First-principles data

alpha-Al₂O₃, complex of an O vacancy defect and a substitutional F impurity at the O site, total magnetization (μB): 0 for q = +1, 1 for q = 0, metastable minimum for q = +1 | HISS + one-dimensional multiphonon theory with HSE06 coupling (remark: from an extrapolated curve; such values missed their lab check badly, and real capture can be far faster) | electron trapping cross-section at 300 K, direct multiphonon mechanism, trap charge +1 before capture: 3.6e-14 cm²
SiO₂(101) (α-cristobalite, single SiOH: 4.9 nm⁻²), Cl atom (in C3H9ClSbSeSi; bonded to Sb) of the adsorbed product of the step O-SbCl2* + Se(SiMe3)2 → O-SbCl(Se(SiMe3))* + SiMe3Cl (earlier: SbCl3 binds at O-H and loses Cl as HCl), surface concentration Γ = 0.61 nm⁻² | r2SCAN on r2SCAN+rVV10 geometries (remark: the product may have lower forms; less sure, as electrons probably drifted into a level that the hole pulls down) | final-state Bader charge of Cl, including the core-hole charge: 0.06 e | adsorbate's uptake of Bader electrons in response to core ionisation (overstates the charge transfer): 0.14
amorphous In-Ga-Zn oxide (In:Ga:Zn = 3:2:1), Ga atom (bonded to 5 O; 3.24 Å from the defect) at interstitial H (charge +1; as a hydroxyl; nearest metals Ga at 2.4 Å, Ga at 2.6 Å, Ga at 2.6 Å, In at 2.6 Å and In at 2.9 Å) | LAK on r2SCAN geometries (remark: such values missed their lab check; a learned potential made the glass) | quadrupole interaction constant C_Q of the ⁷¹Ga nucleus: -26.0 MHz
Cu (space group Fm-3m), Au impurity on the (111) surface, unreconstructed stepped (332) surface, 11.7 Å wide terraces, close-packed B steps with triangular microfacets, one step-edge Cu replaced by Au every 7.6 Å along the edge | PBEsol | height relative to the unrelaxed step edge: 0.03 angstrom | lateral position relative to the bulk-terminated step edge (lower-terrace side positive): 0.01 angstrom | shortest Au-Cu interatomic distance: 2.57 angstrom
freestanding (100)-oriented antipolar Pbca HfO₂ thin film with a thickness of 7 cation layers, 10.0 x 5.2 x 5.0 Å reference cell for hkl, uncovered surfaces | r2SCAN on r2SCAN+rVV10 geometries (remark: not checked against measurements) | size of the vacuum-level shift from one face to the other: 0.18 eV
dissociation of adsorbed CH₃CH₂CH₂CH into adsorbed CH₃CH₂CH₂C and H on Si/Ti-terminated C54 TiSi₂(131) (a < b < c setting) | RPBE//rev-vdW-DF2 (remark: not checked against measurements) | reaction energy relative to isolated adsorbed species, without coadsorbate interactions: 0.42 eV
an N dangling bond (backed by two Si) with O in place of the N near the interface of Si3N4 on the polar faces of Al0.25Ga0.75N, 1.8 Å into the amorphous Si3N4 from interface 2, the N face, (000-1), of Al0.25Ga0.75N against Si3N4 | HSE06 (remark: one site in one model; shallow levels aren't counted; the defect moves or rebonds away from this site) | most stable defect charge state with the Fermi energy at the valence-band maximum of Al₀.₂₅Ga₀.₇₅N: 0.00 e | stable charge q at the Al₀.₂₅Ga₀.₇₅N conduction-band edge Fermi level position: -2 e
4H-SiC, complex of a C vacancy defect and a substitutional vanadium impurity at the Si site, 4H polytype, charge +1, spin 1, on the hexagonal site of C and the hexagonal site of Si, about C3v symmetry, nucleus: Si with 3 C at 1.86 Å, 2.95 Å from the atom with the most spin, mean of 3 alike | HSE06 (remark: the isotropic part lacks core polarization) | ²⁹Si isotropic hyperfine coupling constant: 2.65 MHz | ²⁹Si dipolar hyperfine coupling T (A∥ = a_iso + 2T): -1.91 MHz